We ran rev-vdW-DF2 on SiCl adlayer on the Ir(111) surface (slab area 1.03 × 10⁻¹⁴ cm² per cell) (remark: at best metastable in rev-vdW-DF2) and found that its adsorbate formation energy, averaged over all adsorbates at 10.7/nm², with respect to SiH4(g), HCl(g) and H2(g) is -2.16 eV.